Relaxed structures from a DFT study of an ordered monolayer of C6H6O (R-OH → RO* + ½ H2, R = phenyl) on bare TiN(100)

They can include metastable forms, forms that only their symmetry keeps from distorting, and reference structures, such as a clean host or a free molecule. Many lattices were held, and may come from another functional. Learned potentials proposed many of the starting structures, and made any amorphous part.

A slab (12 C, 10 H, 20 N, 2 O and 20 Ti atoms), relaxed in rev-vdW-DF2 with the first 20 atoms held:
64
Lattice="5.7992 3.3138 0 -3.3138 5.7992 0 0 0 30" pbc="T T F"
N 0 0 1
Ti -0.414 2.071 1
N 1.657 2.485 1
Ti 3.728 2.9 1
N -0.828 4.142 1
Ti 1.243 4.556 1
N 3.314 4.971 1
Ti -1.243 6.213 1
N 0.828 6.628 1
Ti 2.9 7.042 1
Ti 0 0 3.112
N -0.414 2.071 3.112
Ti 1.657 2.485 3.112
N 3.728 2.9 3.112
Ti -0.828 4.142 3.112
N 1.243 4.557 3.112
Ti 3.314 4.971 3.112
N -1.243 6.213 3.112
Ti 0.828 6.628 3.112
N 2.9 7.042 3.112
Ti -0.415 2.069 5.226
N 1.668 2.482 5.244
Ti 3.765 2.9 5.227
Ti 1.21 4.556 5.224
N 3.304 4.972 5.246
Ti -1.275 6.185 5.22
N 0.829 6.627 5.244
Ti 2.932 7.067 5.222
N 5.797 3.316 5.28
N -0.825 4.137 5.278
Ti 1.647 2.489 7.224
Ti 3.321 4.966 7.232
Ti 0.829 6.625 7.231
N -0.415 2.072 7.316
N 3.714 2.893 7.346
N 1.263 4.558 7.349
N -1.234 6.225 7.335
N 2.89 7.029 7.344
Ti 5.792 3.314 7.567
Ti -0.818 4.143 7.555
O 5.726 3.418 9.413
O -0.745 4.15 9.396
H 3.114 3.333 9.812
H 0.827 6.247 9.875
C 5.11 3.65 10.586
C -0.415 4.617 10.606
C 3.708 3.575 10.698
C 0.413 5.746 10.759
H 1.164 0.71 11.629
H -1.562 3.099 11.618
C 0.08 0.626 11.727
C -0.915 3.968 11.749
C 3.092 3.747 11.937
H 2.006 3.664 12.014
C 0.725 6.222 12.032
H 1.371 7.097 12.136
C 5.251 4.103 12.961
C -0.596 4.452 13.016
C 3.861 4.005 13.076
C 0.217 5.582 13.166
H 0.064 1.006 13.841
H -0.998 3.943 13.896
H 3.373 4.132 14.045
H 0.46 5.961 14.161

A slab (12 C, 10 H, 20 N, 2 O and 20 Ti atoms), relaxed in rev-vdW-DF2 with the first 20 atoms held:
64
Lattice="0 10.77 0 -4.1423 -0.8285 0 0 0 30" pbc="T T F"
Ti -2.071 -0.414 1
N 0 0 1
N -2.485 1.657 1
Ti -0.414 2.071 1
Ti -2.9 3.728 1
N -0.828 4.142 1
N -3.314 5.799 1
Ti -1.243 6.213 1
Ti -3.728 7.87 1
N -1.657 8.285 1
N -2.071 -0.414 3.112
Ti 0 0 3.112
Ti -2.485 1.657 3.112
N -0.414 2.071 3.112
N -2.9 3.728 3.112
Ti -0.828 4.142 3.112
Ti -3.314 5.799 3.112
N -1.243 6.214 3.112
N -3.728 7.87 3.112
Ti -1.657 8.285 3.112
Ti -2.076 -0.382 5.225
Ti -0.414 2.073 5.229
Ti -2.898 3.727 5.229
N -0.827 4.143 5.235
Ti -1.241 6.214 5.229
Ti -3.72 7.836 5.226
N -1.655 8.289 5.242
N -4.141 9.937 5.236
N -2.485 1.662 5.277
N -3.312 5.792 5.272
Ti -0.003 0.012 7.222
Ti -0.827 4.143 7.225
Ti -1.651 8.278 7.237
N -0.416 2.07 7.329
N -2.897 3.731 7.321
N -1.248 6.214 7.332
N -3.724 7.881 7.332
N -2.066 10.348 7.348
Ti -2.484 1.653 7.582
Ti -3.307 5.8 7.555
O -2.538 1.672 9.414
O -3.45 5.815 9.41
H -3.933 8.367 9.842
C -0.089 7.133 10.394
C -0.302 8.517 10.529
C -2.821 1.733 10.724
H -3.674 -0.247 10.776
H -2.057 3.735 10.938
H -0.491 5.185 11.21
C -0.676 6.254 11.318
C -3.423 0.637 11.366
C -2.496 2.882 11.46
C -1.076 9.004 11.584
H -1.237 10.079 11.684
C -1.446 6.754 12.366
C -1.652 8.13 12.506
C -3.667 0.686 12.737
C -2.746 2.916 12.831
H -1.901 6.06 13.077
H -4.14 -0.168 13.229
H -2.27 8.517 13.319
H -2.483 3.811 13.4
C -3.324 1.82 13.477
H -3.52 1.855 14.551

A slab (12 C, 10 H, 20 N, 2 O and 20 Ti atoms), relaxed in rev-vdW-DF2 with the first 20 atoms held:
64
Lattice="5.7992 3.3138 0 -3.3138 5.7992 0 0 0 30" pbc="T T F"
N 0 0 1
Ti -0.414 2.071 1
N 1.657 2.485 1
Ti 3.728 2.9 1
N -0.828 4.142 1
Ti 1.243 4.556 1
N 3.314 4.971 1
Ti -1.243 6.213 1
N 0.828 6.628 1
Ti 2.9 7.042 1
Ti 0 0 3.112
N -0.414 2.071 3.112
Ti 1.657 2.485 3.112
N 3.728 2.9 3.112
Ti -0.828 4.142 3.112
N 1.243 4.557 3.112
Ti 3.314 4.971 3.112
N -1.243 6.213 3.112
Ti 0.828 6.628 3.112
N 2.9 7.042 3.112
Ti -0.442 2.102 5.219
N 1.655 2.473 5.243
Ti 3.728 2.931 5.225
Ti 1.242 4.557 5.227
N -3.313 5.797 5.245
Ti -1.241 6.177 5.227
N 0.831 6.638 5.246
Ti 2.925 7.009 5.221
N -0.824 4.144 5.28
N 3.31 4.967 5.278
Ti 1.663 2.495 7.225
Ti -3.313 5.799 7.231
Ti 0.825 6.62 7.234
N -0.401 2.062 7.337
N 1.246 4.557 7.318
N -1.248 6.227 7.348
N 2.889 7.05 7.345
N 3.731 2.879 7.35
Ti -0.826 4.149 7.568
Ti 3.315 4.96 7.56
O -0.728 4.215 9.414
O 3.322 4.887 9.401
H -0.837 6.825 9.816
H 5.403 3.31 9.906
C 3.767 4.551 10.618
C -0.522 4.83 10.592
C -0.603 6.231 10.705
C 4.891 3.72 10.785
H -0.157 2.977 11.639
H 2.23 5.691 11.613
C -0.244 4.061 11.737
C 3.1 5.046 11.754
C -0.442 6.847 11.945
H 2.786 2.134 12.022
C 5.352 3.407 12.062
H -2.887 5.247 12.177
C -0.091 4.688 12.972
C 3.569 4.724 13.026
C -0.191 6.079 13.086
C 4.696 3.911 13.189
H 0.118 4.076 13.854
H 3.046 5.122 13.9
H -0.072 6.567 14.056
H 5.062 3.666 14.188

A slab (6 C, 5 H, 12 N, 1 O and 12 Ti atoms), relaxed in rev-vdW-DF2 with the first 12 atoms held:
36
Lattice="-3.3138 5.7992 0 -4.1423 -0.8285 0 0 0 30" pbc="T T F"
Ti -2.071 -0.414 1
N 0 0 1
Ti -4.557 1.243 1
N -2.485 1.657 1
N -4.971 3.314 1
Ti -2.9 3.728 1
N -2.071 -0.414 3.112
Ti 0 0 3.112
N -4.557 1.243 3.112
Ti -2.485 1.657 3.112
Ti -4.971 3.314 3.112
N -2.9 3.728 3.112
N -4.142 -0.821 5.242
Ti -4.562 1.283 5.233
N -2.482 1.65 5.247
Ti -2.899 3.725 5.236
Ti -5.376 5.353 5.232
N -4.971 3.316 5.28
Ti -3.309 5.789 7.232
N -4.544 1.233 7.339
Ti -2.484 1.662 7.255
N -2.909 3.726 7.34
N -2.066 -0.402 7.36
Ti -4.968 3.32 7.551
O -5.153 3.251 9.416
H -4.924 0.64 9.708
C -5.812 2.507 10.325
C -1.503 1.938 10.379
H -6.812 4.211 11.193
C -2.52 3.958 11.256
H -1.985 0.107 11.404
C -2.149 1.188 11.367
C -3.156 3.199 12.236
C -2.973 1.813 12.303
H -3.82 3.694 12.95
H -3.487 1.227 13.068

A slab (6 C, 5 H, 12 N, 1 O and 12 Ti atoms), relaxed in rev-vdW-DF2 with the first 12 atoms held:
36
Lattice="-3.3138 5.7992 0 -4.1423 -0.8285 0 0 0 30" pbc="T T F"
Ti -2.071 -0.414 1
N 0 0 1
Ti -4.557 1.243 1
N -2.485 1.657 1
N -4.971 3.314 1
Ti -2.9 3.728 1
N -2.071 -0.414 3.112
Ti 0 0 3.112
N -4.557 1.243 3.112
Ti -2.485 1.657 3.112
Ti -4.971 3.314 3.112
N -2.9 3.728 3.112
N -4.144 -0.819 5.245
Ti -4.564 1.284 5.232
N -2.483 1.649 5.239
Ti -2.898 3.729 5.236
Ti -5.376 5.346 5.232
N -4.971 3.316 5.283
Ti -2.485 1.663 7.232
Ti -3.312 5.791 7.239
N -2.9 3.728 7.335
N -2.071 -0.404 7.37
N -4.551 1.231 7.353
Ti -4.974 3.309 7.576
O -4.991 3.238 9.434
H -1.891 1.618 9.68
C -1.545 2.088 10.607
C -5.128 2.551 10.578
H -2.135 0.406 11.812
C -1.672 1.396 11.81
C -4.697 3.132 11.785
H -4.234 4.121 11.753
C -1.239 1.977 13.004
C -4.827 2.432 12.982
H -1.343 1.435 13.946
H -4.473 2.891 13.909

A slab (6 C, 5 H, 12 N, 1 O and 12 Ti atoms), relaxed in rev-vdW-DF2 with the first 12 atoms held:
36
Lattice="-3.3138 5.7992 0 -4.1423 -0.8285 0 0 0 30" pbc="T T F"
Ti -2.071 -0.414 1
N 0 0 1
Ti -4.557 1.243 1
N -2.485 1.657 1
N -4.971 3.314 1
Ti -2.9 3.728 1
N -2.071 -0.414 3.112
Ti 0 0 3.112
N -4.557 1.243 3.112
Ti -2.485 1.657 3.112
Ti -4.971 3.314 3.112
N -2.9 3.728 3.112
N -4.142 -0.82 5.241
Ti -4.562 1.284 5.235
N -2.481 1.65 5.246
Ti -2.898 3.726 5.236
Ti -5.376 5.35 5.231
N -4.971 3.316 5.28
Ti -3.309 5.79 7.232
N -4.545 1.233 7.344
Ti -2.484 1.662 7.251
N -2.908 3.726 7.34
N -2.067 -0.402 7.361
Ti -4.967 3.319 7.557
O -5.132 3.252 9.42
H -4.837 0.656 9.764
C -1.412 1.951 10.442
C -5.757 2.514 10.357
H -6.773 4.218 11.205
C -2.463 3.969 11.288
H -1.845 0.134 11.513
C -2.03 1.211 11.454
C -3.071 3.219 12.292
C -2.859 1.838 12.384
H -3.734 3.715 13.007
H -3.351 1.258 13.168

A slab (12 C, 10 H, 28 N, 2 O and 28 Ti atoms), relaxed in rev-vdW-DF2 with the first 28 atoms held:
80
Lattice="-5.7992 7.4561 0 -5.7992 -3.3138 0 0 0 30" pbc="T T F"
Ti -6.214 -1.243 1
N -4.142 -0.829 1
Ti -2.071 -0.414 1
N 0 0 1
N -6.628 0.828 1
Ti -4.557 1.243 1
N -2.485 1.657 1
N -9.113 2.485 1
Ti -7.042 2.9 1
N -4.971 3.314 1
Ti -2.9 3.728 1
Ti -9.527 4.556 1
N -7.456 4.971 1
Ti -5.385 5.385 1
N -6.214 -1.243 3.112
Ti -4.142 -0.829 3.112
N -2.071 -0.414 3.112
Ti 0 0 3.112
Ti -6.628 0.828 3.112
N -4.557 1.243 3.112
Ti -2.485 1.657 3.112
Ti -9.113 2.485 3.112
N -7.042 2.9 3.112
Ti -4.971 3.314 3.112
N -2.9 3.728 3.112
N -9.527 4.557 3.112
Ti -7.456 4.971 3.112
N -5.385 5.385 3.112
Ti -6.235 -1.246 5.223
N -4.15 -0.831 5.248
Ti -2.077 -0.417 5.228
N -6.623 0.833 5.244
Ti -4.534 1.246 5.236
N -9.116 2.479 5.248
Ti -7.04 2.917 5.236
N -4.971 3.311 5.248
Ti -2.901 3.707 5.218
N -11.59 4.141 5.239
Ti -9.494 4.564 5.222
Ti -5.408 5.373 5.228
N -2.484 1.651 5.271
N -7.454 4.973 5.279
Ti -6.641 0.823 7.243
Ti -9.107 2.497 7.249
Ti -5.805 7.449 7.223
N -6.194 -1.247 7.342
Ti -4.142 -0.825 7.263
N -2.07 -0.403 7.342
N -8.7 0.42 7.293
Ti -4.963 3.316 7.275
N -9.54 4.541 7.326
N -4.569 1.234 7.362
N -7.042 2.891 7.381
N -5.373 5.387 7.357
Ti -2.472 1.636 7.484
Ti -7.454 4.961 7.514
O -2.456 1.866 9.401
O -7.591 5.137 9.412
H -4.424 -2.4 9.605
C -2.902 3.004 9.942
H -6.752 0.631 9.963
C -7.826 0.78 10.138
H -4.933 2.303 10.134
C -3.946 -1.652 10.239
C -4.276 3.174 10.221
C -8.336 5.893 10.236
C -8.323 2.025 10.533
H -7.646 2.877 10.634
C -4.757 4.414 10.648
C -9.692 2.193 10.78
H -5.824 4.537 10.842
H -5.793 -1.008 11.139
C -4.706 -0.888 11.132
C -1.917 -0.678 11.139
H -10.069 3.165 11.104
H -6.627 6.868 11.128
C -4.082 -0.01 12.019
C -2.685 0.085 12.014
H -4.675 0.591 12.711
H -2.187 0.777 12.698

A slab (12 C, 10 H, 28 N, 2 O and 28 Ti atoms), relaxed in rev-vdW-DF2 with the first 28 atoms held:
80
Lattice="-5.7992 7.4561 0 -5.7992 -3.3138 0 0 0 30" pbc="T T F"
Ti -6.214 -1.243 1
N -4.142 -0.829 1
Ti -2.071 -0.414 1
N 0 0 1
N -6.628 0.828 1
Ti -4.557 1.243 1
N -2.485 1.657 1
N -9.113 2.485 1
Ti -7.042 2.9 1
N -4.971 3.314 1
Ti -2.9 3.728 1
Ti -9.527 4.556 1
N -7.456 4.971 1
Ti -5.385 5.385 1
N -6.214 -1.243 3.112
Ti -4.142 -0.829 3.112
N -2.071 -0.414 3.112
Ti 0 0 3.112
Ti -6.628 0.828 3.112
N -4.557 1.243 3.112
Ti -2.485 1.657 3.112
Ti -9.113 2.485 3.112
N -7.042 2.9 3.112
Ti -4.971 3.314 3.112
N -2.9 3.728 3.112
N -9.527 4.557 3.112
Ti -7.456 4.971 3.112
N -5.385 5.385 3.112
Ti -6.219 -1.228 5.224
N -4.144 -0.829 5.246
Ti -2.076 -0.43 5.225
Ti -8.674 0.425 5.223
Ti -4.575 1.249 5.237
N -2.489 1.655 5.247
N -9.12 2.481 5.244
Ti -7.042 2.905 5.239
N -4.964 3.315 5.25
N -11.596 4.142 5.24
Ti -9.499 4.553 5.23
Ti -5.411 5.365 5.229
N -6.624 0.834 5.267
N -7.457 4.968 5.275
Ti -5.813 7.445 7.218
Ti -4.14 -0.836 7.251
Ti -2.493 1.685 7.265
Ti -9.097 2.464 7.271
N -7.044 2.908 7.348
Ti -4.991 3.323 7.292
N -2.907 3.725 7.283
N -9.545 4.543 7.342
N -5.391 5.393 7.334
N -6.205 -1.263 7.354
N -2.075 -0.401 7.358
Ti -6.569 0.827 7.449
N -4.548 1.237 7.359
Ti -7.469 4.974 7.519
O -6.616 0.821 9.438
O -7.542 5.091 9.431
H -4.37 -2.479 9.701
C -7.863 0.623 9.858
C -8.75 1.725 10.004
C -2.561 2.622 10.034
H -8.338 2.741 10.008
H -1.854 1.784 10.053
C -3.937 2.407 10.137
C -4.835 3.488 10.098
C -4.32 4.8 10.111
H -4.334 1.394 10.225
H -5.908 3.318 10.189
H -5.018 5.636 10.179
C -8.262 5.76 10.347
C -3.869 -1.812 10.407
C -1.816 -0.877 11.295
H -6.527 6.672 11.263
H -5.684 -1.24 11.422
C -4.596 -1.142 11.396
C -3.945 -0.343 12.336
C -2.553 -0.216 12.276
H -2.031 0.413 13.001
H -4.516 0.187 13.101
